Computed values

amorphous InGaZnO4, In atom (bonded to 6 O; 3.73 Å from the defect) at interstitial H (charge +1; as a hydroxyl; nearest metals In at 2.6 Å, In at 2.6 Å, In at 2.8 Å, Ga at 3.3 Å and In at 3.3 Å) / r²SCAN (remark: not checked against measurements; a learned potential made the glass; without the cell's charged background, about 0.2 eV higher per unit of positive charge; with the core hole its sign may differ) / initial-state In 1s binding-energy shift (relative to its element's mean in the defect-free film): -0.02 eV / initial-state In 1s binding-energy shift (relative to the same atom without the defect): 0.01 eV